We ran harmonic transition-state theory on optB88-vdW//rev-vdW-DF2 on the reaction CH2CHCHCH2O* + O* → CH2CHCHCHO* + OH* on the Ru(0001) surface (remark: the same calculation in rev-vdW-DF2 missed its lab check on barriers) and found that its common logarithm of the rate constant of the forward reaction in s⁻¹ per site, at 200 °C and unit coverages is -3.4, its common logarithm of the rate constant of the forward reaction in s⁻¹ per site, at 300 °C and unit coverages is -0.5, its common logarithm of the rate constant of the forward reaction in s⁻¹ per site, at 400 °C and unit coverages is 1.6 and its log10(k_rev/s⁻¹) at 300 °C, per site at unit coverages is 1.2.
We ran harmonic transition-state theory on rev-vdW-DF2 on the reaction Mo((CH3)3CN)2(N(CH3)2)2* → Mo(CH3C(CH2)(CH3)N)((CH3)3CN)(N(CH3)2)2* + H* on Mo(321) (remark: this method missed its lab check on barriers) and found that its log10 of the forward rate constant in s⁻¹ at 200 °C is 8.6, its log10 of the forward rate constant in s⁻¹ at 300 °C is 9.3, its log10 of the forward rate constant in s⁻¹ at 400 °C is 9.9, its log10(k_rev/s⁻¹) at 300 °C, per site at unit coverages is -1.0 and its log₁₀ of the surface reaction probability per collision from the gas phase at 300 °C is 0.0.